crystal & space group & system & theory & remark & isotropic component of the aluminum-27 hyperfine interaction [MHz] & ²⁷Al dipolar hyperfine coupling b (A$_{∥}$ = a$_{iso}$ + 2b) [MHz] \\
\hline
α-Al2O3 & R-3c & Au on Al's site, charge 0, spin 1, about C3 symmetry, nucleus: Al with 6 O at 1.84 to 1.97 Å, 2.85 Å from the atom with the most spin, mean of 3 alike & DD-PBE0 on HSE06 geometries & the isotropic part lacks core polarization & -4.10 & 0.50 \\